DFT results

## KZrTe2, (11-20) film, ~8 Å thick, indexed on the ordered crystal's axes, outermost K replaced by Rb
vdW-DF-C09 results
work function φ: 2.98 eV

## AgSbSe in Pnma
WC results
remark: doubtful: it includes the strain energy of another functional's geometry
formation energy: -0.03 eV atom⁻¹

## LaZn3Al in I4mm
r²SCAN results
unit-cell edge length a: 4.342 Å
lattice constant c: 10.46 Å
mass density: 6.098 g cm⁻³
nearest-neighbor distance averaged over all atoms: 2.689 Å
minimum distance between any two atoms: 2.515 Å

## MgCu2SiSe3Te in Cm, (010) surface, 12.2 Å film
r²SCAN results
electron affinity χ: 3.69 eV

## Zn3In2Ge3N8 in Pm, C on the N site (site 2 of 8), 1 out of 16
SevenNet-0+D3(BJ) (machine-learned potential) results
substitution energy E_sub: 1.87 eV

## AgCuAl2Se4 in Amm2
r²SCAN results
calculated electronic band gap: 1.06 eV

## Hf5MnSb2 in I4/mcm, (101) surface, 12.2 Å film
r²SCAN results
net spin moment: 0.17 μ_B/atom

## BaLaS2F(100) surface in P4/nmm, 8.3-Å-thick slab
r²SCAN results
nearest-neighbor distance averaged over all atoms: 2.639 Å
z_max − z_min of the slab's atomic positions: 6.599 Å
minimum distance between any two atoms: 2.462 Å

## MoOI3Cl in Cm
vdW-DF3-opt2 results
density of electronic states g(E) within roughly 0.4 eV on either side of the Fermi level: 0.532 states/eV per atom

## TaPd in P4/nmm, Pb on the Pd site, 1 out of 16
OFR2 results
remark: doubtful: it includes the strain energy of another functional's geometry
substitution energy E_sub: 2.19 eV

## ScCuIn in P63/mmc, neutral In vacancy, 36 atoms per supercell
BEEF-vdW results
density of electronic states g(E) within roughly 0.4 eV on either side of the Fermi level: 0.714 states/eV per atom

## Fr3KBr2Cl2 in Cmmm
HSE06 results
calculated electronic band gap: 5.11 eV

## cubic zinc dioxide, Ge on the Zn site, 1 out of 8
r²SCAN results
substitution energy E_sub: 2.44 eV

## Ba2AuSb in Fm-3m, (110) surface, 11.5 Å film
r²SCAN results
ionization potential (IP): 3.15 eV

## IrCo6 in P-6m2, Mn substituting for Ir, 25% Mn
PBEsol results
remark: doubtful
unit-cell edge length a: 2.522 Å
lattice constant c: 27.82 Å
avg. dopant–NN distance (12 neighbors): 2.458 Å
relative change in volume per atom: -1.809 %

## indium orthotantalate(001) surface in C2/m, 13.2-Å-thick slab
r²SCAN results
calculated smallest valence-to-conduction band gap at the same k-point: 3.405 eV